| compound | symmetry | theory | result |
|---|---|---|---|
| La2IrPt | P-3m1 | r2SCAN | density 10.67 g/cm³; energy above competing phases -8 meV/atom; cohesive energy 6.21 eV/atom; states at Fermi level 0.63 per eV per atom |
| cubic Tl₃TaSe₄ (thallium tantalum selenide) | I4̄3m | r2SCAN | calculated least direct gap 2.58 eV |
| L12 NbRu3 | Pm-3m | PBE | formation energy -0.13 eV per atom |
| triclinic PbSn₂F₆ | P1̄ | r2SCAN+rVV10 | volume 17.1 Å³ per atom |
| orthorhombic LaNiSn₂ | Cmcm | r2SCAN | magnetic moment 0.00 μB per atom |
| orthorhombic LaF₃ (lanthanum(III) fluoride) | Pnma | r2SCAN | magnetic moment 0.00 μB per atom |
| Ba2Bi | Fm-3m | the learned potential PET-MAD, at its own relaxed structure and not DFT's | volume in a learned potential, at its own relaxed structure 48.51 Å³ per atom; formation energy in a learned potential, at its own relaxed structures -0.926 eV per atom; energy above rivals in a learned potential, at its own relaxed structures 103 meV per atom |
| orthorhombic Al(CN₂)(NH₂) | I2₁2₁2₁ | PBE | volume 16.3 Å³ per atom |